Relaxed structures from a DFT study of the reaction O-InMe2* + H2O2 → O-InMe(OMe)* + H2O (oxidant's insertion; following O-H* + InMe3 → O-InMe2* + CH4; the grafted In is bonded to one O and one OH of the surface) on α-cristobalite SiO2(101) with 4.9 single silanols per nm²

They can include metastable forms, forms that only their symmetry keeps from distorting, and reference structures, such as a clean host or a free molecule. Many lattices were held, and may come from another functional. Learned potentials proposed many of the starting structures, and made any amorphous part.

A slab (2 C, 23 H, 1 In, 66 O and 32 Si atoms), relaxed in r2SCAN+rVV10 with the first 40 atoms held:
124
Lattice="12.8567 0 0 -2.0524 12.6918 0 0 0 25" pbc="T T F"
H 7.08 2.814 6
H 3.353 5.987 6
H -0.375 9.16 6
H 8.755 12.333 6
H 1.73 0.184 6.474
H 10.859 3.357 6.474
H 7.132 6.53 6.474
H 3.405 9.703 6.474
O 5.86 1.102 7.332
O 2.133 4.275 7.332
O 11.262 7.448 7.332
O 7.535 10.621 7.332
Si 6.589 2.542 7.355
Si 2.862 5.715 7.355
Si -0.866 8.888 7.355
Si 8.264 12.061 7.355
Si 2.254 0.294 7.843
O 9.266 0.518 7.774
Si 11.383 3.467 7.843
O 5.539 3.691 7.774
Si 7.656 6.64 7.843
O 1.812 6.864 7.774
Si 3.929 9.813 7.843
O 10.942 10.037 7.774
O 0 2.816 7.898
O 9.129 5.989 7.898
O 5.402 9.162 7.898
O 1.675 12.335 7.898
Si 5.232 0.017 8.345
O 2.383 1.84 8.29
Si 1.505 3.19 8.345
O 11.512 5.013 8.29
Si 10.634 6.363 8.345
O 7.785 8.186 8.29
Si 6.907 9.536 8.345
O 4.058 11.358 8.29
O 7.806 2.577 8.414
O 4.078 5.75 8.414
O 0.351 8.923 8.414
O 9.48 12.096 8.414
Si 5.383 4.897 8.846
Si 10.776 11.236 8.849
Si 9.103 1.716 8.855
O 10.408 2.671 8.868
O 6.683 5.852 8.866
Si 1.651 8.068 8.858
O 2.958 9.018 8.864
O -0.777 12.193 8.868
O 5.227 0.664 9.833
O 1.523 3.785 9.847
O 10.661 7 9.827
O 6.972 10.189 9.812
O 8.882 1.137 10.349
O 10.54 10.63 10.325
O 5.215 4.339 10.351
O 1.468 7.515 10.367
O 9.285 5.277 11.246
O 5.497 8.495 11.169
Si 6.284 9.908 11.231
O 1.744 11.663 11.211
Si 4.574 0.384 11.286
O 0.041 2.154 11.314
Si 0.859 3.549 11.298
Si 10.014 6.725 11.273
O 5.244 11.101 11.542
O -0.126 4.788 11.62
O 8.954 7.894 11.621
O 3.585 1.598 11.707
Si 11.065 10.802 11.846
Si 9.391 1.292 11.88
Si 5.716 4.568 11.873
Si 1.947 7.734 11.904
O -0.32 10.177 12.01
O 10.857 0.652 12.058
O 7.176 3.94 12.134
O 3.427 7.116 12.129
O -1.67 12.364 12.242
O 9.516 2.848 12.297
O 5.82 6.128 12.274
Si 4.972 7.5 12.343
O 2.063 9.287 12.319
O 5.762 0.377 12.397
Si 12.393 1.043 12.391
O 2.021 3.558 12.429
Si 8.736 4.257 12.389
O 11.178 6.779 12.396
O 7.425 9.92 12.376
Si 1.19 10.661 12.386
Si 8.739 9.046 12.744
Si 5.025 12.191 12.711
O 8.346 0.493 12.836
Si 3.392 2.791 12.784
O 4.655 3.797 12.813
Si -0.355 5.92 12.759
O 0.916 6.913 12.848
O 10.028 10.017 12.817
O 5.206 8.258 13.778
O 1.284 11.413 13.782
O -0.245 1.641 13.88
O 8.965 4.941 13.85
H 6.11 8.196 14.129
H 4.933 10.418 14.082
O 4.721 11.367 14.106
H 9.874 4.91 14.183
O -0.716 5.209 14.181
O 8.354 8.361 14.172
O 3.261 2.25 14.325
H -0.249 4.397 14.41
H 8.777 7.525 14.395
H 0.259 1.038 14.468
H -0.132 11.94 14.458
H 4.105 2.304 14.795
H 5.824 1.425 14.923
O -0.699 12.398 15.148
H 2.635 1.052 15.466
In 2.561 11.701 15.471
H 2.942 9.039 15.622
C 5.542 0.921 15.853
O 2.428 0.234 15.973
C 2.484 9.74 16.325
H 6.466 0.737 16.405
H 4.92 1.575 16.473
H 1.438 9.461 16.461
H 3.002 9.676 17.282

A slab (2 C, 21 H, 1 In, 64 O and 32 Si atoms), relaxed in r2SCAN+rVV10 with the first 40 atoms held:
120
Lattice="12.8567 0 0 -2.0524 12.6918 0 0 0 25" pbc="T T F"
H 7.08 2.814 6
H 3.353 5.987 6
H -0.375 9.16 6
H 8.755 12.333 6
H 1.73 0.184 6.474
H 10.859 3.357 6.474
H 7.132 6.53 6.474
H 3.405 9.703 6.474
O 5.86 1.102 7.332
O 2.133 4.275 7.332
O 11.262 7.448 7.332
O 7.535 10.621 7.332
Si 6.589 2.542 7.355
Si 2.862 5.715 7.355
Si -0.866 8.888 7.355
Si 8.264 12.061 7.355
Si 2.254 0.294 7.843
O 9.266 0.518 7.774
Si 11.383 3.467 7.843
O 5.539 3.691 7.774
Si 7.656 6.64 7.843
O 1.812 6.864 7.774
Si 3.929 9.813 7.843
O 10.942 10.037 7.774
O 0 2.816 7.898
O 9.129 5.989 7.898
O 5.402 9.162 7.898
O 1.675 12.335 7.898
Si 5.232 0.017 8.345
O 2.383 1.84 8.29
Si 1.505 3.19 8.345
O 11.512 5.013 8.29
Si 10.634 6.363 8.345
O 7.785 8.186 8.29
Si 6.907 9.536 8.345
O 4.058 11.358 8.29
O 7.806 2.577 8.414
O 4.078 5.75 8.414
O 0.351 8.923 8.414
O 9.48 12.096 8.414
Si 9.106 1.719 8.854
O 10.408 2.675 8.867
Si 5.377 4.892 8.859
O 6.681 5.846 8.867
Si 1.651 8.07 8.863
O 2.96 9.016 8.864
Si 10.778 11.238 8.853
O -0.776 12.193 8.866
O 5.28 0.644 9.828
O 1.516 3.832 9.824
O 10.645 6.996 9.828
O 6.95 10.176 9.82
O 10.548 10.664 10.344
O 8.91 1.148 10.356
O 5.173 4.336 10.367
O 1.458 7.558 10.386
Si 4.554 0.384 11.243
O 0.016 2.191 11.234
O 9.16 5.341 11.24
O 5.466 8.489 11.198
Si 6.245 9.911 11.235
O 1.701 11.675 11.187
Si 0.829 3.595 11.259
Si 9.954 6.757 11.261
O 3.561 1.626 11.524
O 5.21 11.117 11.533
O -0.165 4.825 11.587
O 8.937 7.971 11.583
Si 9.355 1.358 11.9
Si 5.601 4.527 11.92
Si 1.883 7.792 11.938
Si 11.028 10.877 11.878
O -0.366 10.261 12.104
O 10.826 0.769 12.182
O 7.084 3.95 12.183
O 3.36 7.189 12.204
O -1.717 12.448 12.245
O 9.439 2.921 12.291
O 5.687 6.091 12.324
O 5.704 0.383 12.4
Si 12.381 1.143 12.381
O 1.987 3.588 12.388
Si 8.636 4.318 12.393
O 11.102 6.777 12.401
Si 4.922 7.508 12.38
O 1.986 9.34 12.378
O 7.376 9.949 12.392
Si 1.153 10.745 12.429
Si 3.296 2.689 12.718
Si -0.415 5.935 12.745
Si 8.708 9.091 12.735
Si 4.988 12.225 12.687
O 8.296 0.538 12.822
O 4.558 3.702 12.847
O 0.832 6.958 12.849
O 9.966 10.097 12.829
O -0.21 1.826 13.839
O 8.89 5.02 13.845
O 5.225 8.274 13.799
O 1.342 11.573 13.777
H 3.128 0.899 14.036
H 0.712 1.786 14.141
O 2.935 1.858 14.07
H 6.138 8.194 14.121
O 8.347 8.355 14.146
H 5.027 10.451 14.059
O 4.727 11.378 14.091
H 9.806 4.984 14.162
O -0.759 5.189 14.154
H -0.388 4.309 14.294
H 8.712 7.473 14.292
H 3.048 8.68 15.027
H 5.4 1.258 15.367
In 2.685 11.333 15.401
C 2.655 9.248 15.87
H 1.621 8.946 16.046
C 5.046 0.611 16.172
H 4.121 1.033 16.567
H 3.248 9.021 16.758
H 5.794 0.586 16.966

A slab (2 C, 21 H, 1 In, 65 O and 32 Si atoms), relaxed in r2SCAN+rVV10 with the first 40 atoms held:
121
Lattice="12.8567 0 0 -2.0524 12.6918 0 0 0 25" pbc="T T F"
H 7.08 2.814 6
H 3.353 5.987 6
H -0.375 9.16 6
H 8.755 12.333 6
H 1.73 0.184 6.474
H 10.859 3.357 6.474
H 7.132 6.53 6.474
H 3.405 9.703 6.474
O 5.86 1.102 7.332
O 2.133 4.275 7.332
O 11.262 7.448 7.332
O 7.535 10.621 7.332
Si 6.589 2.542 7.355
Si 2.862 5.715 7.355
Si -0.866 8.888 7.355
Si 8.264 12.061 7.355
Si 2.254 0.294 7.843
O 9.266 0.518 7.774
Si 11.383 3.467 7.843
O 5.539 3.691 7.774
Si 7.656 6.64 7.843
O 1.812 6.864 7.774
Si 3.929 9.813 7.843
O 10.942 10.037 7.774
O 0 2.816 7.898
O 9.129 5.989 7.898
O 5.402 9.162 7.898
O 1.675 12.335 7.898
Si 5.232 0.017 8.345
O 2.383 1.84 8.29
Si 1.505 3.19 8.345
O 11.512 5.013 8.29
Si 10.634 6.363 8.345
O 7.785 8.186 8.29
Si 6.907 9.536 8.345
O 4.058 11.358 8.29
O 7.806 2.577 8.414
O 4.078 5.75 8.414
O 0.351 8.923 8.414
O 9.48 12.096 8.414
Si 9.109 1.72 8.853
O 10.408 2.678 8.866
Si 5.378 4.894 8.856
O 6.681 5.849 8.865
Si 1.651 8.066 8.854
O 2.956 9.02 8.865
Si 10.777 11.236 8.853
O -0.775 12.19 8.866
O 5.224 0.639 9.84
O 1.52 3.847 9.813
O 10.656 7.01 9.822
O 6.953 10.179 9.821
O 10.541 10.651 10.338
O 8.941 1.149 10.36
O 5.194 4.34 10.364
O 1.46 7.486 10.35
O 0.092 2.167 11.237
O 9.184 5.349 11.227
O 5.449 8.526 11.208
Si 6.26 9.926 11.244
Si 4.543 0.425 11.294
Si 0.853 3.599 11.256
Si 9.974 6.765 11.257
O 1.7 11.71 11.298
O 3.583 1.669 11.646
O -0.187 4.797 11.578
O 8.949 7.97 11.586
O 5.247 11.149 11.551
Si 9.422 1.377 11.893
Si 5.651 4.557 11.905
Si 1.915 7.718 11.889
Si 11.05 10.847 11.865
O -0.351 10.194 12.049
O 10.889 0.783 12.182
O 7.124 3.949 12.167
O 3.392 7.111 12.15
O -1.67 12.413 12.233
O 9.497 2.94 12.275
O 5.777 6.129 12.282
O 2.037 9.278 12.263
O 5.746 0.423 12.401
Si 12.457 1.122 12.387
O 2.014 3.66 12.371
Si 8.674 4.324 12.381
O 11.125 6.781 12.394
Si 4.934 7.501 12.364
O 7.39 9.946 12.401
Si 1.164 10.646 12.425
Si -0.404 5.915 12.732
Si 8.724 9.085 12.742
Si 5.037 12.283 12.674
O 8.356 0.571 12.824
Si 3.318 2.793 12.8
O 0.864 6.914 12.827
O 9.986 10.087 12.831
O 4.603 3.789 12.86
O -0.115 1.79 13.843
O 8.923 5.022 13.836
O 5.18 8.245 13.808
O 1.306 11.26 13.879
H 0.813 1.778 14.139
O -0.757 5.187 14.148
H 6.084 8.156 14.15
H 5.114 10.569 14.135
O 4.76 11.475 14.109
O 2.929 2.153 14.217
H 9.838 4.983 14.155
O 8.367 8.349 14.154
H -0.337 4.336 14.327
H 8.73 7.465 14.292
H 3.608 1.587 14.726
H 6.337 1.87 14.796
In 2.733 11.478 15.292
O 4.675 0.807 15.484
C 5.818 1.611 15.73
H 5.503 2.544 16.21
H 3.515 9.064 16.155
H 6.537 1.114 16.394
C 3.274 9.976 16.702
H 4.141 10.303 17.276
H 2.441 9.785 17.377

A slab (2 C, 21 H, 1 In, 65 O and 32 Si atoms), relaxed in r2SCAN+rVV10 with the first 40 atoms held:
121
Lattice="12.8567 0 0 -2.0524 12.6918 0 0 0 25" pbc="T T F"
H 7.08 2.814 6
H 3.353 5.987 6
H -0.375 9.16 6
H 8.755 12.333 6
H 1.73 0.184 6.474
H 10.859 3.357 6.474
H 7.132 6.53 6.474
H 3.405 9.703 6.474
O 5.86 1.102 7.332
O 2.133 4.275 7.332
O 11.262 7.448 7.332
O 7.535 10.621 7.332
Si 6.589 2.542 7.355
Si 2.862 5.715 7.355
Si -0.866 8.888 7.355
Si 8.264 12.061 7.355
Si 2.254 0.294 7.843
O 9.266 0.518 7.774
Si 11.383 3.467 7.843
O 5.539 3.691 7.774
Si 7.656 6.64 7.843
O 1.812 6.864 7.774
Si 3.929 9.813 7.843
O 10.942 10.037 7.774
O 0 2.816 7.898
O 9.129 5.989 7.898
O 5.402 9.162 7.898
O 1.675 12.335 7.898
Si 5.232 0.017 8.345
O 2.383 1.84 8.29
Si 1.505 3.19 8.345
O 11.512 5.013 8.29
Si 10.634 6.363 8.345
O 7.785 8.186 8.29
Si 6.907 9.536 8.345
O 4.058 11.358 8.29
O 7.806 2.577 8.414
O 4.078 5.75 8.414
O 0.351 8.923 8.414
O 9.48 12.096 8.414
Si 9.109 1.72 8.853
O 10.408 2.678 8.867
Si 5.378 4.894 8.856
O 6.681 5.849 8.865
Si 1.651 8.066 8.854
O 2.955 9.02 8.865
Si 10.777 11.236 8.853
O -0.775 12.19 8.866
O 5.223 0.638 9.841
O 1.52 3.846 9.814
O 10.655 7.008 9.823
O 6.954 10.179 9.821
O 10.542 10.654 10.339
O 8.94 1.149 10.36
O 5.195 4.34 10.365
O 1.461 7.487 10.351
O 0.088 2.167 11.237
O 9.183 5.349 11.228
O 5.447 8.526 11.205
Si 6.258 9.926 11.242
Si 4.541 0.425 11.293
Si 0.851 3.598 11.255
Si 9.973 6.765 11.257
O 1.696 11.711 11.298
O 5.245 11.149 11.547
O 3.583 1.671 11.646
O -0.189 4.797 11.576
O 8.948 7.971 11.585
Si 9.418 1.375 11.893
Si 5.65 4.559 11.906
Si 1.913 7.719 11.89
Si 11.048 10.849 11.867
O -0.353 10.196 12.055
O 10.885 0.783 12.183
O 7.122 3.95 12.17
O 3.39 7.113 12.154
O -1.673 12.414 12.237
O 9.494 2.939 12.276
O 5.776 6.131 12.282
O 2.033 9.279 12.266
O 5.743 0.421 12.402
Si 12.452 1.124 12.387
O 2.01 3.657 12.372
Si 8.672 4.324 12.382
O 11.123 6.78 12.396
Si 4.933 7.503 12.364
O 7.387 9.945 12.401
Si 1.162 10.648 12.427
Si -0.406 5.914 12.731
Si 8.722 9.085 12.741
Si 5.034 12.28 12.673
O 8.352 0.57 12.825
Si 3.317 2.795 12.8
O 0.863 6.913 12.826
O 9.983 10.088 12.831
O 4.6 3.793 12.859
O -0.121 1.793 13.844
O 8.924 5.02 13.838
O 5.183 8.25 13.806
O 1.306 11.266 13.88
H 0.806 1.778 14.141
O -0.756 5.184 14.147
H 6.089 8.162 14.144
H 5.103 10.557 14.125
O 4.758 11.467 14.106
O 2.934 2.155 14.22
H 9.841 4.987 14.151
O 8.364 8.347 14.152
H -0.341 4.33 14.32
H 8.726 7.463 14.289
H 3.618 1.593 14.723
H 6.436 1.763 14.814
In 2.733 11.483 15.294
O 4.694 0.814 15.478
C 5.842 1.607 15.727
H 5.522 2.591 16.087
H 3.46 9.054 16.159
H 6.495 1.162 16.489
C 3.255 9.976 16.705
H 4.143 10.28 17.259
H 2.431 9.811 17.399

A slab (2 C, 21 H, 1 In, 65 O and 32 Si atoms), relaxed in r2SCAN+rVV10 with the first 40 atoms held:
121
Lattice="12.8567 0 0 -2.0524 12.6918 0 0 0 25" pbc="T T F"
H 7.08 2.814 6
H 3.353 5.987 6
H -0.375 9.16 6
H 8.755 12.333 6
H 1.73 0.184 6.474
H 10.859 3.357 6.474
H 7.132 6.53 6.474
H 3.405 9.703 6.474
O 5.86 1.102 7.332
O 2.133 4.275 7.332
O 11.262 7.448 7.332
O 7.535 10.621 7.332
Si 6.589 2.542 7.355
Si 2.862 5.715 7.355
Si -0.866 8.888 7.355
Si 8.264 12.061 7.355
Si 2.254 0.294 7.843
O 9.266 0.518 7.774
Si 11.383 3.467 7.843
O 5.539 3.691 7.774
Si 7.656 6.64 7.843
O 1.812 6.864 7.774
Si 3.929 9.813 7.843
O 10.942 10.037 7.774
O 0 2.816 7.898
O 9.129 5.989 7.898
O 5.402 9.162 7.898
O 1.675 12.335 7.898
Si 5.232 0.017 8.345
O 2.383 1.84 8.29
Si 1.505 3.19 8.345
O 11.512 5.013 8.29
Si 10.634 6.363 8.345
O 7.785 8.186 8.29
Si 6.907 9.536 8.345
O 4.058 11.358 8.29
O 7.806 2.577 8.414
O 4.078 5.75 8.414
O 0.351 8.923 8.414
O 9.48 12.096 8.414
Si 9.106 1.72 8.852
O 10.409 2.673 8.867
Si 5.376 4.896 8.865
O 6.685 5.842 8.865
Si 1.647 8.067 8.852
O 2.957 9.014 8.868
Si 10.779 11.239 8.851
O -0.773 12.193 8.865
O 5.289 0.627 9.839
O 1.541 3.827 9.826
O 10.637 6.994 9.831
O 6.975 10.145 9.833
O 1.395 7.513 10.347
O 10.564 10.675 10.345
O 8.907 1.142 10.351
O 5.163 4.38 10.386
O 0.06 2.147 11.197
O 5.521 8.424 11.209
O 1.743 11.628 11.199
Si 4.59 0.339 11.26
Si 0.86 3.556 11.257
O 9.19 5.321 11.255
Si 9.974 6.743 11.278
Si 6.299 9.84 11.259
O 5.259 11.056 11.54
O 3.595 1.567 11.581
O -0.154 4.76 11.601
O 8.963 7.95 11.636
Si 9.381 1.346 11.886
Si 5.609 4.555 11.94
Si 1.886 7.7 11.877
Si 11.059 10.876 11.874
O 3.356 7.061 12.035
O 10.856 0.751 12.134
O 7.088 3.946 12.149
O -0.34 10.232 12.078
O 9.445 2.902 12.297
O 2.015 9.249 12.317
O -1.662 12.444 12.26
O 5.741 0.307 12.42
Si 12.407 1.124 12.354
O 2.01 3.526 12.397
Si 8.638 4.302 12.396
O 5.686 6.096 12.428
O 11.144 6.74 12.393
Si 4.871 7.499 12.39
O 7.411 9.882 12.43
Si 1.192 10.65 12.395
Si 3.338 2.666 12.744
Si 5.053 12.177 12.671
O 8.34 0.505 12.812
Si -0.396 5.878 12.75
O 0.864 6.888 12.838
Si 8.776 9.074 12.799
O 9.997 10.13 12.83
O 4.579 3.695 12.855
O 5.003 8.364 13.749
O -0.227 1.843 13.806
O 1.401 11.409 13.791
O 8.827 4.983 13.861
H 3.155 0.899 14.077
O 3.032 1.862 14.133
H 5.177 10.417 14.051
O 4.821 11.331 14.095
H 0.677 1.799 14.151
H -0.461 4.215 14.246
O -0.713 5.144 14.169
H 9.734 5.091 14.178
O 8.695 8.411 14.268
H 8.239 7.568 14.356
H 4.225 8.553 14.379
H 1.199 8.547 15.074
In 2.84 11.185 15.25
O 3.189 9.172 15.33
H 2.388 7.275 15.37
C 2.108 8.299 15.638
H 5.649 0.836 16.296
C 4.961 0.076 16.668
H 1.875 8.319 16.71
H 3.968 0.513 16.768
H 3.255 12.402 17.633

A slab (2 C, 21 H, 1 In, 65 O and 32 Si atoms), relaxed in r2SCAN+rVV10 with the first 40 atoms held:
121
Lattice="12.8567 0 0 -2.0524 12.6918 0 0 0 25" pbc="T T F"
H 7.08 2.814 6
H 3.353 5.987 6
H -0.375 9.16 6
H 8.755 12.333 6
H 1.73 0.184 6.474
H 10.859 3.357 6.474
H 7.132 6.53 6.474
H 3.405 9.703 6.474
O 5.86 1.102 7.332
O 2.133 4.275 7.332
O 11.262 7.448 7.332
O 7.535 10.621 7.332
Si 6.589 2.542 7.355
Si 2.862 5.715 7.355
Si -0.866 8.888 7.355
Si 8.264 12.061 7.355
Si 2.254 0.294 7.843
O 9.266 0.518 7.774
Si 11.383 3.467 7.843
O 5.539 3.691 7.774
Si 7.656 6.64 7.843
O 1.812 6.864 7.774
Si 3.929 9.813 7.843
O 10.942 10.037 7.774
O 0 2.816 7.898
O 9.129 5.989 7.898
O 5.402 9.162 7.898
O 1.675 12.335 7.898
Si 5.232 0.017 8.345
O 2.383 1.84 8.29
Si 1.505 3.19 8.345
O 11.512 5.013 8.29
Si 10.634 6.363 8.345
O 7.785 8.186 8.29
Si 6.907 9.536 8.345
O 4.058 11.358 8.29
O 7.806 2.577 8.414
O 4.078 5.75 8.414
O 0.351 8.923 8.414
O 9.48 12.096 8.414
Si 9.109 1.72 8.853
O 10.408 2.678 8.867
Si 5.379 4.894 8.856
O 6.681 5.85 8.866
Si 1.651 8.066 8.854
O 2.956 9.02 8.866
Si 10.777 11.237 8.852
O -0.775 12.191 8.867
O 5.224 0.642 9.839
O 1.519 3.847 9.813
O 10.654 7.009 9.823
O 6.955 10.178 9.821
O 10.541 10.651 10.336
O 8.942 1.144 10.358
O 5.196 4.336 10.363
O 1.464 7.487 10.351
O 0.079 2.182 11.244
O 9.175 5.361 11.236
O 5.444 8.533 11.212
Si 6.258 9.931 11.243
Si 4.542 0.432 11.291
Si 0.85 3.609 11.257
Si 9.971 6.773 11.259
O 1.694 11.719 11.294
O 5.248 11.158 11.544
O 3.583 1.677 11.644
O -0.183 4.814 11.575
O 8.952 7.985 11.585
Si 9.421 1.378 11.89
Si 5.651 4.559 11.904
Si 1.916 7.727 11.889
Si 11.05 10.855 11.862
O -0.353 10.2 12.05
O 10.885 0.783 12.188
O 7.122 3.951 12.173
O 3.39 7.118 12.162
O -1.668 12.423 12.219
O 9.497 2.944 12.262
O 5.776 6.132 12.273
O 2.038 9.289 12.255
O 5.744 0.427 12.399
Si 12.452 1.128 12.388
O 2.011 3.666 12.371
Si 8.672 4.326 12.384
O 11.121 6.789 12.397
Si 4.935 7.504 12.367
O 7.386 9.953 12.402
Si 1.163 10.654 12.42
Si -0.405 5.928 12.732
Si 8.724 9.098 12.741
Si 5.034 12.288 12.67
O 8.352 0.579 12.824
Si 3.316 2.8 12.798
O 0.861 6.931 12.829
O 9.984 10.102 12.831
O 4.6 3.797 12.859
O -0.116 1.782 13.849
O 8.927 5.007 13.845
O 5.191 8.237 13.814
O 1.306 11.269 13.874
H 0.814 1.773 14.139
O -0.756 5.199 14.149
H 6.1 8.154 14.144
H 5.13 10.58 14.14
O 4.759 11.478 14.104
O 2.928 2.159 14.216
H 9.846 4.975 14.155
O 8.365 8.366 14.154
H -0.317 4.361 14.339
H 8.76 7.501 14.317
H 3.608 1.587 14.713
H 6.643 1.483 15.166
In 2.733 11.473 15.289
O 4.681 0.802 15.458
C 5.783 1.609 15.838
H 5.481 2.661 15.796
H 3.629 9.085 16.093
C 3.245 9.931 16.665
H 6.111 1.389 16.862
H 2.359 9.621 17.217
H 4.006 10.283 17.362

A slab (2 C, 21 H, 1 In, 65 O and 32 Si atoms), relaxed in r2SCAN+rVV10 with the first 40 atoms held:
121
Lattice="12.8567 0 0 -2.0524 12.6918 0 0 0 25" pbc="T T F"
H 7.08 2.814 6
H 3.353 5.987 6
H -0.375 9.16 6
H 8.755 12.333 6
H 1.73 0.184 6.474
H 10.859 3.357 6.474
H 7.132 6.53 6.474
H 3.405 9.703 6.474
O 5.86 1.102 7.332
O 2.133 4.275 7.332
O 11.262 7.448 7.332
O 7.535 10.621 7.332
Si 6.589 2.542 7.355
Si 2.862 5.715 7.355
Si -0.866 8.888 7.355
Si 8.264 12.061 7.355
Si 2.254 0.294 7.843
O 9.266 0.518 7.774
Si 11.383 3.467 7.843
O 5.539 3.691 7.774
Si 7.656 6.64 7.843
O 1.812 6.864 7.774
Si 3.929 9.813 7.843
O 10.942 10.037 7.774
O 0 2.816 7.898
O 9.129 5.989 7.898
O 5.402 9.162 7.898
O 1.675 12.335 7.898
Si 5.232 0.017 8.345
O 2.383 1.84 8.29
Si 1.505 3.19 8.345
O 11.512 5.013 8.29
Si 10.634 6.363 8.345
O 7.785 8.186 8.29
Si 6.907 9.536 8.345
O 4.058 11.358 8.29
O 7.806 2.577 8.414
O 4.078 5.75 8.414
O 0.351 8.923 8.414
O 9.48 12.096 8.414
Si 9.1 1.719 8.849
O 10.409 2.668 8.869
Si 5.379 4.894 8.856
O 6.683 5.848 8.866
Si 1.652 8.068 8.863
O 2.959 9.019 8.864
Si 10.777 11.239 8.854
O -0.775 12.193 8.867
O 5.282 0.644 9.828
O 1.526 3.795 9.842
O 10.656 6.996 9.828
O 6.958 10.186 9.815
O 8.849 1.143 10.339
O 5.193 4.34 10.364
O 1.468 7.537 10.38
O 10.545 10.684 10.354
Si 4.563 0.39 11.247
O 9.229 5.297 11.241
O 5.491 8.476 11.171
Si 6.264 9.897 11.231
O 1.695 11.69 11.192
O 0.025 2.183 11.293
Si 0.87 3.571 11.297
Si 9.989 6.731 11.267
O 3.585 1.635 11.546
O 5.216 11.087 11.547
O -0.113 4.813 11.616
O 8.949 7.923 11.604
Si 9.346 1.316 11.866
Si 5.649 4.543 11.908
Si 1.919 7.78 11.927
Si 11.031 10.86 11.889
O 10.813 0.674 12.033
O -0.357 10.249 12.085
O 7.127 3.945 12.161
O 3.395 7.171 12.174
O 9.47 2.868 12.292
O 5.747 6.105 12.313
O 2.018 9.34 12.317
O -1.73 12.422 12.324
O 5.719 0.366 12.399
Si 12.334 1.104 12.367
O 2.024 3.548 12.43
Si 8.685 4.279 12.389
O 11.143 6.768 12.399
Si 4.951 7.507 12.368
O 7.403 9.929 12.378
Si 1.164 10.72 12.406
Si 8.72 9.058 12.739
Si 4.997 12.2 12.691
O 8.311 0.504 12.824
Si 3.369 2.698 12.755
O 4.601 3.746 12.844
Si -0.371 5.935 12.757
O 9.986 10.056 12.836
O 0.872 6.96 12.853
O 12.478 1.832 13.821
O 8.939 4.971 13.844
O 5.25 8.287 13.776
O 1.33 11.526 13.776
H 3.123 0.922 14.041
O 3.216 1.885 14.148
H 6.162 8.211 14.1
H 4.899 10.414 14.065
O 4.717 11.375 14.106
H 9.859 4.952 14.152
O -0.723 5.201 14.171
O 8.349 8.343 14.158
H -0.29 4.357 14.343
H 8.71 7.462 14.316
H -0.202 1.274 14.582
In 2.677 11.372 15.338
O 2.848 9.39 15.485
H 5.279 1.229 15.924
H 3.638 7.715 16.344
C 3.64 8.801 16.493
H 4.691 9.129 16.461
C 4.924 0.416 16.557
H 3.956 0.694 16.972
H 5.632 0.225 17.363
H 3.259 9.001 17.506
